Simulation summary

* NbO₂ (niobium dioxide) (Cm): PBEsol+DMFT largest long-lived d-shell local moment in the paramagnetic state 0.199 Bohr magnetons, max. instantaneous d moment 1.476 Bohr magnetons, QP mass enhancement 1.177